At the HSE06+D3(BJ) level, a twofold-coordinated O with a dangling bond (bonded to two Hf) near the a-HfO2/monolayer-MoS2 interface (1.2 Å into the amorphous HfO2 from interface 1) (remark: one site in one model; a metastable level; the glass itself may hold the carrier; this method missed its lab check; includes rebonding) shows a vertical level above valence band of monolayer MoS2 (charge 0 to -1) of 1.74 eV, a Franck-Condon shift in the final state of the 0 → -1 charge transition of 1.68 eV and a mass-weighted displacement ΔQ between charge states 0 and -1 of 10.4 amu^½ Å.